| Compound | Space group | System | Theory | Remark | max. atomic spin moment m_s [μB] |
|---|---|---|---|---|---|
| SrCoAsO6 | P312 | (11-20) surface, 7.3 Å film | PBEsol+U | - | 1.314 |
| Cs2SrMnBr6 | P-3m1 | (10-10) surface plane, film 6.7 angstroms in thickness | r2SCAN+rVV10 | - | 4.606 |
| La2TeH4 | R-3m | P(Te), 14.3% P-doped | DFT (r2SCAN) | doubtful | 0.528 |
| AgCrTiS4 | P2 | - | DFT (r2SCAN) | - | 2.833 |
| CsKNiCl5 | Imm2 | - | hybrid DFT (HSE06) | - | 0.968 |
| CrAsTe | P213 | (001) surface plane, film 12.5 angstroms in thickness | DFT-LDA | - | 3.416 |
| MoTlOCl4 | C2 | sheet, 1 layer | MS-PBEl | - | 0.829 |
| Ag3MnF7 | - | (010)-oriented slab, with a thickness of about 11 Å, orientation given in the ordered crystal's own axes | DFT (PBEsol) | - | 2.487 |